DFT results

[DFT-r2SCAN] amorphous In-Ga oxide (In:Ga = 1:2), O atom (bonded to 1 In and 3 Ga; 2.84 Å from the defect) at an O vacancy holding one H (charge -1; as H on metal; the missing O was bonded to 3 In and 1 Ga; nearest metals Ga at 1.8 Å, In at 2.2 Å, In at 2.4 Å, In at 2.7 Å and Ga at 2.8 Å) (remark: such values missed their lab check; a learned potential made the glass; metals trap two of the electrons, and in HSE06 such forms are almost never as stable as charge +1; includes a lasting rearrangement of the glass): ¹⁷O quadrupolar coupling constant C_Q = 4.51 MHz, electric field gradient asymmetry parameter = 0.86
[DFT-r2SCAN] amorphous oxide with a metal composition of In:Ga:Zn = 1:4:1, O atom (bonded to 3 Ga; to 3 Ga and 1 Zn without the defect; 2.11 Å from the defect) at interstitial H (charge -1; as a hydroxyl; nearest metals Zn at 2.3 Å, Ga at 2.3 Å, In at 2.5 Å, Ga at 2.8 Å and Ga at 3.0 Å) (remark: such values missed their lab check; a learned potential made the glass; metals trap two of the electrons, and in HSE06 such forms are almost never as stable as charge +1): ¹⁷O quadrupolar coupling constant C_Q = 4.59 MHz, electric field gradient asymmetry parameter = 0.38